Simulation summary

According to r2SCAN meta-GGA, CeHf3N4 in R-3m has an ε2^inter(0.5 eV) of 105, an ε2^inter(0.75 eV) of 33, an ε2^inter(1 eV) of 24, an ε2^inter(1.25 eV) of 17, an ε2^inter(1.5 eV) of 17 and an ε2^inter(2 eV) of 8.3. At the r2SCAN meta-GGA level, AlGaSc in Immm shows an ε2^inter(0.5 eV) of 26, an ε2^inter(0.75 eV) of 26, an ε2^inter(1 eV) of 30, an ε2^inter(1.25 eV) of 29, an ε2^inter(1.5 eV) of 26 and an ε2^inter(2 eV) of 20. At the r2SCAN meta-GGA level, RuNbSi in Ima2 shows an ε2^inter(3 eV) of 23 and an ε2^inter(5 eV) of 9.9. At the r2SCAN meta-GGA level, Sc3P2Se in I4/mmm shows an ε2^inter(3 eV) of 9.3 and an ε2^inter(5 eV) of 8.8. At the r2SCAN meta-GGA level, Sc2Pt5Al in Pbam shows an ε2^inter(0.5 eV) of 41, an ε2^inter(0.75 eV) of 31, an ε2^inter(1 eV) of 24, an ε2^inter(1.25 eV) of 25, an ε2^inter(1.5 eV) of 30 and an ε2^inter(2 eV) of 32. According to r2SCAN meta-GGA, La2IrGa3 in Fmmm has an ε2^inter(3 eV) of 11 and an ε2^inter(5 eV) of 8.4. At the r2SCAN meta-GGA level, IrRuLaP2 in P4/nmm shows an ε2^inter(0.5 eV) of 32, an ε2^inter(0.75 eV) of 22, an ε2^inter(1 eV) of 24, an ε2^inter(1.25 eV) of 20, an ε2^inter(1.5 eV) of 18 and an ε2^inter(2 eV) of 12. According to r2SCAN meta-GGA, NiAgAl2 in P4/mmm has an ε2^inter(3 eV) of 12 and an ε2^inter(5 eV) of 7.7. According to r2SCAN meta-GGA, Al3Cu2Ru in P4/mmm has an ε2^inter(0.5 eV) of 42, an ε2^inter(0.75 eV) of 29, an ε2^inter(1 eV) of 27, an ε2^inter(1.25 eV) of 25, an ε2^inter(1.5 eV) of 20 and an ε2^inter(2 eV) of 17. According to r2SCAN meta-GGA, CuRhLa2 in P2_1/m has an ε2^inter(0.5 eV) of 53, an ε2^inter(0.75 eV) of 31, an ε2^inter(1 eV) of 20, an ε2^inter(1.25 eV) of 19, an ε2^inter(1.5 eV) of 21 and an ε2^inter(2 eV) of 18. According to r2SCAN meta-GGA, GaNi2Mg2 in C2/c has an ε2^inter(0.5 eV) of 89, an ε2^inter(0.75 eV) of 66, an ε2^inter(1 eV) of 33, an ε2^inter(1.25 eV) of 27, an ε2^inter(1.5 eV) of 28 and an ε2^inter(2 eV) of 17. At the r2SCAN meta-GGA level, Sn3Pt2NiY3 in P-62m shows an ε2^inter(0.5 eV) of 16, an ε2^inter(0.75 eV) of 19, an ε2^inter(1 eV) of 34, an ε2^inter(1.25 eV) of 31, an ε2^inter(1.5 eV) of 27 and an ε2^inter(2 eV) of 21. According to r2SCAN meta-GGA, Zn2RuY in Pnma has an ε2^inter(3 eV) of 15 and an ε2^inter(5 eV) of 6.0. According to r²SCAN+rVV10, Hf2SbTe2 in R-3m has an ε2^inter(0.5 eV) of 13, an ε2^inter(0.75 eV) of 12, an ε2^inter(1 eV) of 17, an ε2^inter(1.25 eV) of 15, an ε2^inter(1.5 eV) of 7.7 and an ε2^inter(2 eV) of 6.6. At the r2SCAN meta-GGA level, Ga2In3Mg3 in C2/m shows an ε2^inter(0.5 eV) of 202, an ε2^inter(0.75 eV) of 132, an ε2^inter(1 eV) of 84, an ε2^inter(1.25 eV) of 55, an ε2^inter(1.5 eV) of 34 and an ε2^inter(2 eV) of 17. At the r²SCAN+rVV10 level, ZnIn5Se8 in F-43m shows an ε2^inter(0.5 eV) of 6.4, an ε2^inter(0.75 eV) of 0.26, an ε2^inter(1 eV) of 0.30, an ε2^inter(1.25 eV) of 0.00, an ε2^inter(1.5 eV) of 0.00 and an ε2^inter(2 eV) of 0.60.